Simulation summary

CaGa₂I₆ (R3)
functional: HSE06
computed band-gap energy: 3.32 eV

Gd2Si4CN6 (P21/c)
functional: r2SCAN
computed band-gap energy: 3.27 eV

Ba₈Ti₃Nb₄O₂₄ (P3̄m1)
functional: HSE06
computed band-gap energy: 3.46 eV

β-OsP4 (P-1)
functional: HSE06
computed band-gap energy: 2.02 eV
measured: band gap 0.6 eV (h, triclinic, powder, 450 to 500 K, thermal gap, twice the resistivity activation energy, resistivity vs temperature)

Sc₃BiO (Pm3̄m)
functional: HSE06
computed band-gap energy: 0.00 eV

Cu₂NiO₂ (C2/c)
functional: r2SCAN
computed band-gap energy: 0.51 eV

Ti₂GeN (P6₃/mmc)
functional: PBEsol
computed band-gap energy: 0.00 eV

Ag2Ga2Se3S (C2)
functional: HSE06
computed band-gap energy: 1.76 eV

BaSr₄O₅ (R3̄m)
functional: HSE06
computed band-gap energy: 4.20 eV

MgZnTeSe (R3m)
functional: DD-r2SCANH with spin-orbit coupling
computed band-gap energy: 2.83 eV

CaNi2Si3 (C2/m)
functional: r2SCAN
computed band-gap energy: 0.00 eV

HgSb₄Te₇ (P3̄m1)
functional: HSE06+D3
computed band-gap energy: 0.00 eV

Zr₅CN₄ (R3̄m)
functional: r2SCAN
computed band-gap energy: 0.00 eV

SrMg₃SiN₄ (I4₁/a)
functional: HSE06
computed band-gap energy: 3.76 eV
measured: band gap 3.9 eV (approximate)

NaHf₄N₅ (I4/m)
functional: r2SCAN
computed band-gap energy: 0.00 eV

Ruddlesden–Popper Ba₃Sn₂O₇
functional: HSE06
computed band-gap energy: 3.53 eV